Crystal, Symmetry, Method, Remark, Energy of mixing from Ga2AlAsSb2 and In2AlAsSb2 in the Cm structure [meV/atom]
InGa3Al2As2Sb4, "P1, #1", MS2, doubtful: it includes the strain energy of another functional's geometry, -0.911